## KAg (R-3m)
DFT-r2SCAN results
volume per atom: 42.4 Å³ per atom

## Bi7Ga16AsS32 (I4)
r2SCANh results
theoretical bandgap: 3.28 eV

## C6H5N3 (Pna21), (100) surface
DFT-r2SCAN results
valence band maximum below the vacuum level: 5.50 eV

## BaPd2Sb2 (116) surface (I4/mmm)
r2SCAN+rVV10 results
surface energy σ: 0.81 J m-2

## LuPt2Si (301) surface (Pnma)
DFT-r2SCAN results
surface energy σ: 1.65 J m-2

## CaPbTe2 (110) surface (P4/mmm)
DFT-r2SCAN results
adsorption energy of intact H2 (r²SCAN): -0.11 eV

## ZrFe3Ge2 (Pmmn)
a learned potential, on slabs that it relaxed and DFT didn't results
⟨γ⟩_Wulff (MLIP-relaxed slabs, not DFT-relaxed): 1.95 J m-2
percentage area of the dominant form in the equilibrium habit, from slabs optimised with a machine-learned interatomic potential and not DFT: 46 %
flatness of the Wulff polyhedron based on surface slabs relaxed only with a machine-learned force field: 1.12
equilibrium crystal shape (ECS) elongation from MLFF-relaxed slabs without DFT relaxation: 1.01
equilibrium morphology sphericity (slabs optimised by ML potential, not by DFT): 0.95

## ZrMoN (P4/nmm), start: r²SCAN
G₀W₀@r2SCAN results
quasiparticle renormalization factor Z at E_F from G₀W₀ on top of r²SCAN: 0.72
G0W0 band narrowing at the Fermi level (r2SCAN starting point): 1 %
occupied quasiparticle bandwidth from one-shot GW on r2SCAN: 7.16 eV

## Ca6N3HCl2 (P-3m1)
DFT-HSE06 results
theoretical bandgap: 3.27 eV

## CaSnGeO5 (C2/c)
DFT-HSE06 results
ΔH_f: -2.15 eV per atom

## scheelite-type CaZnF4 (112) surface
DFT-r2SCAN results
surface energy σ: 0.62 J m-2

## Mn6Co5Ge (Imm2)
r2SCAN, from the Fermi surface results
average plasma frequency: 2.39 eV